DFT results

| Formula | System | Method | Remark | Reaction energy before product desorption, relative to the separated reactants [eV] |
|---|---|---|---|---|
| bare molybdenum(110) | reaction MoCp2H2 → MoH(C5H5)2* + H* (MoCp2H2 = bis(cyclopentadienyl)dihydridomolybdenum) at a full inhibitor layer of aniline (bound by aniline → C6H6N* + ½ H2; 2.6 per nm²), 1.54 nm² periodic slab model | rev-vdW-DF2//r2SCAN+rVV10 | not checked against measurements; a spectator ligand has slipped on or left its metal; the inhibitors move aside, over an unknown barrier | 2.38 |